First-principles data

hydroxylated anatase TiO2(001) surface (4.7 terminal OH/nm²), surface Ti atom (bonded to 5 O, and to O of the adsorbate; 1.5 Å below the adsorbate-free surface's top heavy atom) beside the adsorbed product of the step O-TiBr3* + H2O → O-TiBr2(OH)* + HBr (earlier: TiBr4 binds at O-H and loses Br as HBr), adsorbed at a surface density of 0.78 × 10¹⁴ per cm² / r2SCAN ΔSCF on r2SCAN+rVV10 geometries (remark: its lab check passed, but had no case like this; the real surface's full reconstruction is left out; its calibration, in a metal, may not carry over; the product may have lower forms; less sure, as electrons probably drifted into a level that the hole pulls down; less sure for a transition metal in a compound) / core-level Ti 2p3/2 binding energy (from the vacuum level of the adsorbate-free surface, calibrated to one measured line) 463.57 eV